Calculated properties

- extra copper atom in sp² amorphous BN, Fermi level at mid-gap: HSE06 on r2SCAN geometries (remark: not checked against measurements; the glass is a bond-switching model; the guest binds to a flaw of the glass in some cells) most stable charge state 1 e